First-principles data

unpassivated silicon (100) in the p(2×2) tilted-dimer structure, surface Si atom (bonded to 4 Si, and to Ti of the adsorbate; 1.6 Å below the adsorbate-free surface's top heavy atom) beside reacted TiI4 (split into I3Ti (on Si) and I (on Si)), coverage 0.85 per nm²; r2SCAN ΔSCF on r2SCAN+rVV10 geometries (remark: its lab check passed, but had no case like this; other products may be lower); core-level Si 2p3/2 binding energy (from the vacuum level of the adsorbate-free surface, calibrated to one measured line) 104.22 eV; core-level Si 2p3/2 binding-energy shift (relative to the substrate's own line) -0.02 eV; initial-state part of the Si 2p3/2 shift (relative to the substrate's own line) 0.00 eV; final-state (screening) part of the Si 2p3/2 shift (relative to the substrate's own line) -0.02 eV